{"compound": "GaP (gallium monophosphide)", "system": "cadmium-on-gallium substitution paired with an oxygen-on-phosphorus substitution (Cd_Ga–O_P), charge 0, C3v symmetry, local vibrational mode: the only one, in a phonon gap", "method": "DFT-r2SCAN", "remark": "its lab check passed, but had no case like this", "harmonic ¹⁶O → ¹⁸O isotope shift for the defect O atom [cm-1]": -13.0}
{"compound": "oxygen vacancy in 1:3:6 amorphous In-Ga-Zn oxide (In:Ga:Zn cation ratio)", "system": "32 sampled sites that can trap electrons, Fermi level at the conduction band minimum", "method": "HISS", "remark": "a learned potential made the glass; not checked against measurements", "proportion of sites with a stable charge of +2 [%]": 22}
{"compound": "β-Si3N4(0001) (NH2: 6.0 nm⁻², NH: 6.0 nm⁻²)", "system": "etch step (*N)2(*NH)Hf(NH2) + HCl(g) → (*N)2(*NH)HfCl + NH3(g) (HCl replacing NH2; Hf in place of the reacting Si atom; the site also has a dative bond to *NH), 1.50 nm² cell", "method": "HSE06-D3(BJ)//r2SCAN+rVV10", "remark": "r2SCAN+rVV10 missed its lab check on barriers; a barrierless path may exist; a higher saddle may lie on the way; the saddle covers only a later part of the step; the saddle covers only part of the step; the saddle may be that of another motion", "reverse barrier from the adsorbed products [eV]": 0.31}
{"compound": "AlN (aluminium nitride)", "system": "scandium-on-aluminum substitution paired with an yttrium-on-aluminum substitution (Sc_Al–Y_Al), charge -1, spin 1/2, about C1 symmetry, nucleus: Al with 4 N at 1.85 to 1.90 Å, 3.16 Å from the atom with the most spin", "method": "PBEsol on HSE06 geometries", "aluminum-27 nuclear quadrupole coupling eQV_zz/h [MHz]": -2.62, "net spin within the atom's Voronoi cell [electrons]": 0.007}
{"compound": "free-standing fluorite-type CeO2 (Fm-3m) nanosheet with (111) faces and 5 cation layers", "system": "with 3 HCl taken up on each face per 51 Å² cell", "method": "r2SCAN+rVV10", "remark": "not checked against measurements; sensitive to the arrangement of H", "vacuum-level difference ΔE_vac between the two sides (absolute value) [eV]": 0.00, "change in ionization potential relative to the bare film (from the bulk VBM, averaged over both surfaces) [eV]": 1.75}
{"compound": "amorphous In-Zn oxide (In:Zn = 1:3)", "system": "O atom (bonded to 1 In and 4 Zn; to 4 Zn without the defect; 2.58 Å from the defect) at interstitial H (charge -1; as H on metal; nearest metals Zn at 1.5 Å, Zn at 1.8 Å, Zn at 2.1 Å, Zn at 2.7 Å and Zn at 3.1 Å)", "method": "DFT-r2SCAN", "remark": "not checked against measurements; a learned potential made the glass; usually not the lowest form at this charge; without the cell's charged background, about 0.2 eV higher per unit of positive charge; with the core hole its sign may differ", "O 1s BE shift (initial state only) vs. mean O BE of the defect-free film [eV]": -0.37, "initial-state chemical shift of the O 1s XPS binding energy from the same atom's defect-free value [eV]": -0.28}
{"compound": "fluorinated ZnO(10-10) surface of wurtzite, 11.9 F per nm²", "system": "Cl atom (bonded to Hf, and to Zn of the surface) of intact adsorbed HfCl4, coverage 0.75 per nm²", "method": "HSE06 ΔSCF on r2SCAN+rVV10 geometries", "remark": "not checked against measurements; the surface is metastable, as it has a lower form; at best metastable, as a reacted form is lower; a bond of the surface opens", "Cl 2p3/2 binding energy shift relative to Cl bonded to Hf in gas-phase HfCl4 [eV]": -0.18}
{"compound": "C", "space_group": "Fd-3m", "system": "Sr on C's site, charge +1, 3 unpaired electrons, no free-carrier scattering, 1e20 defects/cm³", "method": "r2SCAN + T-matrix and Boltzmann transport", "remark": "this method missed its lab check on dopants that give free carriers; leaves out scattering by the defect's spin or reorientation", "average phonon-defect scattering rate at 4 THz due to force-constant changes only [ns⁻¹]": 2.6, "average phonon-defect scattering rate at 6 THz due to force-constant changes only [ns⁻¹]": 23, "average phonon-defect scattering rate at 8 THz due to force-constant changes only [ns⁻¹]": 330, "average phonon-defect scattering rate at 12 THz due to force-constant changes only [ns⁻¹]": 240, "average phonon-defect scattering rate at 16 THz due to force-constant changes only [ns⁻¹]": 180, "average phonon-defect scattering rate at 24 THz due to force-constant changes only [ns⁻¹]": 140}
{"compound": "amorphous In-Ga-Zn-O (In:Ga:Zn = 2:1:1)", "system": "O atom (bonded to 1 In, 1 Ga and 1 Zn; 3.86 Å from the defect) at an O vacancy (charge +2; the missing O was bonded to 1 In and 2 Ga; nearest metals Ga at 1.7 Å, Ga at 2.2 Å, In at 2.3 Å, Zn at 3.1 Å and In at 3.3 Å)", "method": "DFT-r2SCAN", "remark": "not checked against measurements; a learned potential made the glass; includes a lasting rearrangement of the glass; without the cell's charged background, about 0.2 eV higher per unit of positive charge; with the core hole its sign may differ", "O 1s BE shift (initial state only) vs. mean O BE of the defect-free film [eV]": -0.02, "initial-state chemical shift of the O 1s XPS binding energy from the same atom's defect-free value [eV]": 0.10}
{"compound": "SiH3Cl* → SiH2Cl* + H* on tetragonal WSi2(112), Si-terminated, 4.8 CH3 nm⁻² precoverage", "system": "1.24 nm² cell", "method": "r2SCAN+rVV10//rev-vdW-DF2", "remark": "the same calculation in rev-vdW-DF2 missed its lab check on clean surfaces' barriers; the surface itself rearranges; the layer rearranges into a higher form than its reference, and a lower one may exist", "activation energy from the adsorbed reactant [eV]": 1.43, "Ea of the reverse step, with the products adsorbed apart as the reference [eV]": 1.77, "ETS relative to the gas-phase reactant [eV]": 1.18}
{"compound": "O vacancy with added F near the Al2O3/In-terminated InAs(001) interface", "system": "0.4 Å into the amorphous Al2O3 from interface 1, the upper cation-terminated (001) face of InAs against Al2O3", "method": "DFT-r2SCAN", "remark": "one site in one model; shallow levels aren't counted; includes a wider rearrangement of the stack", "q (E_VBM ≤ EF ≤ E_CBM, InAs) [e]": 1}
{"compound": "Ge(111) whose top-layer Ge atoms each carry one H", "system": "etch step (*Ge)2GeCl2 + Cl(g) → (*Ge)GeCl3 + *Ge• (Cl• breaking the Ge-Ge back bond; once the site has reacted with 1 HCl), 1.25 nm² cell", "method": "RPBE//r2SCAN+rVV10", "remark": "r2SCAN+rVV10 missed its lab check on barriers; a barrierless path may exist; its electronic state is in doubt; semilocal DFT tends to lower or remove radicals' barriers", "activation energy from the initial state [eV]": -0.08, "reverse activation energy [eV]": 0.20, "effective activation energy Ea,eff (largest uphill climb from any state to a later one) [eV]": 0.00}